DFT (r2SCAN) run on SrAu5Sb2 (Immm) finished: permittivity at 633 nm (ε1) = -2.6, permittivity at 633 nm (ε2) = 21
DFT (r2SCAN) run on HoPt2Si (Pnma) finished: permittivity at 633 nm (ε1) = 6.8, permittivity at 633 nm (ε2) = 21
DFT (r2SCAN) run on HfPdAuIn (F-43m) finished: permittivity at 633 nm (ε1) = -1.9, permittivity at 633 nm (ε2) = 12
DFT (r2SCAN) run on Ta4MoAs4 (I4/m) finished: permittivity at 633 nm (ε1) = 4.4, permittivity at 633 nm (ε2) = 20
DFT (r2SCAN) run on ScCo2B4 (Immm) finished: permittivity at 633 nm (ε1) = 5.6, permittivity at 633 nm (ε2) = 20
DFT (r2SCAN) run on Ca3Au2In3 (P-62m) finished: permittivity at 633 nm (ε1) = -13, permittivity at 633 nm (ε2) = 15
DFT (r2SCAN) run on CuAuZn2 (Pmmn) finished: permittivity at 633 nm (ε1) = -16, permittivity at 633 nm (ε2) = 7.9
DFT (r2SCAN) run on La2YIn3 (P4/mmm) finished: permittivity at 633 nm (ε1) = -5.1, permittivity at 633 nm (ε2) = 21